LAK gives MgSnBi2 (P4/mmm) (remark: doubtful) an electronic DOS in a window of about ±0.2 eV centered on the Fermi energy of 0.463 states/eV per atom and an average Fermi velocity of 8.198 10⁵ m/s.
r²SCAN+rVV10 predicts that CoAsS3 (C2/m) has an electronic DOS in a window of about ±0.2 eV centered on the Fermi energy of 0.093 states/eV per atom.